Simulation summary

Formula & Symmetry & System & Method & Work function Φ [eV] \\
\hline
W$_2$MnB$_2$ & Cmmm, #65 & (010) facet & r²SCAN & 4.62 \\
V$_2$MnCo$_3$ & P$\bar{3}$m1, #164 & (10$\bar{1}$3) facet & r²SCAN+rVV10 & 4.46 \\
InSn$_3$Sb & Imma, #74 & (100) facet & r²SCAN+rVV10 & 4.16 \\
SrSbAs$_2$ & C2/m, #12 & (001) facet & r²SCAN+rVV10 & 2.97 \\
LiTi$_2$Te$_4$ & R$\bar{3}$m, #166 & (10$\bar{1}$4) facet & r²SCAN+rVV10 & 4.99 \\
Lu$_2$Fe$_3$Ru & P6$_3$/mmc, #194 & (10$\bar{1}$1) facet & r²SCAN & 3.22 \\
Ti5Si2C3 & R-3m & (01-18) surface & r²SCAN & 3.44 \\
Fe6CoPt & Pm-3 & (110) surface & r²SCAN & 4.02 \\
TcAs4 & C2/c & (001) surface & r²SCAN & 5.09 \\
MnRu & Pm$\bar{3}$m, #221 & (210) facet & r²SCAN & 4.06 \\
ZrRh4Ir & P4/mmm & (113) surface & r²SCAN & 4.74 \\
Ti4Cr2InSn & P-4m2 & (111) surface & r²SCAN & 3.93 \\